| formula | case | theory | remark | result |
|---|---|---|---|---|
| amorphous 1:3:6 indium-gallium-zinc oxide | O atom (neighbours Ga at 1.88 Å (which has 4 O), Zn at 1.93 Å (4 O), Zn at 1.95 Å (4 O), In at 2.63 Å (4 O); 3.05 Å from the defect) at an O vacancy (charge +1; the missing O was bonded to 1 In and 2 Zn; nearest metals In at 2.0 Å, Zn at 2.5 Å, Zn at 2.9 Å, Zn at 2.9 Å and Zn at 3.0 Å) | LAK on r2SCAN geometries | a learned potential made the glass; it may ionize in a larger cell; this form is never the stable one in HSE06 | spin-up minus spin-down s-electron count in the atomic PAW sphere 0.008 electrons; p-projected spin density integrated over the atomic PAW sphere 0.041 electrons |
| amorphous In-Zn oxide (In:Zn = 1:2) | H atom (neighbours Zn at 1.66 Å (which has 3 O), Zn at 1.80 Å (4 O); nearest O at 2.38 and 2.61 Å) at interstitial H (charge 0; as H on metal; nearest metals Zn at 1.7 Å, Zn at 1.8 Å, Zn at 2.5 Å, Zn at 3.1 Å and In at 3.3 Å) | LAK on r2SCAN geometries | a learned potential made the glass; the structure isn't a minimum in HSE06; this form is never the stable one in HSE06 | spin-up minus spin-down s-electron count in the atomic PAW sphere 0.077 electrons |
| amorphous 1:2:1 indium-gallium-zinc oxide | Ga atom (neighbours O at 1.90, 1.94, 1.96, 1.99 and 2.09 Å; nearest metal In at 2.87 Å; 3.3 Å from the defect) at interstitial H (charge 0; as H on metal; nearest metals Zn at 1.7 Å, Ga at 2.5 Å, Ga at 2.8 Å, Ga at 2.9 Å and In at 2.9 Å) | HSE06 on r2SCAN geometries | a learned potential made the glass; this form is never the stable one in HSE06 | spin-up minus spin-down s-electron count in the atomic PAW sphere -0.001 electrons; p-projected spin density integrated over the atomic PAW sphere -0.001 electrons; l = 2 spin population in the atom's PAW augmentation sphere 0.001 electrons |
| non-crystalline Ga-Zn oxide of metal composition Ga:Zn = 2:1 | O atom (neighbours Ga at 1.80 Å (which has 4 O), Zn at 1.90 Å (4 O), Ga at 1.98 Å (5 O); 2.53 Å from the defect) at an O vacancy (charge +1; the missing O was bonded to 3 Ga; nearest metals Ga at 1.5 Å, Ga at 2.0 Å, Ga at 2.9 Å, Zn at 3.4 Å and Ga at 3.5 Å) | r2SCAN | a learned potential made the glass; this form is never the stable one in HSE06 | spin-up minus spin-down s-electron count in the atomic PAW sphere 0.003 electrons; p-projected spin density integrated over the atomic PAW sphere 0.042 electrons |